Computed values

## cesium rhenium oxide Cs₃ReO₄ (space group I4̄2m)
r²SCAN results
field gradient Vzz at O: 7.08 10²¹ V/m²
asymmetry η of the gradient at O: 0.04
quadrupole coupling of ¹⁷O: 4.38 MHz